First-principles data

Task: estimate the DFT-HSE06 result for a Ti_Zr center in ZrMoO₄ (I4₁/amd, no. 141) (1 in 4).
Answer: computed widest DOS gap near the Fermi level E_F 2.099 eV, computed highest occupied to lowest unoccupied eigenvalue gap 2.099 eV, net spin magnetic moment per cell 8 μ_B and largest atomic spin magnetic moment 1.434 μ_B

Task: estimate the WC result for the (110) surface of Zr2Sn (I4/mmm) (13.1 Å film).
Answer: computed E_gap 0.00 eV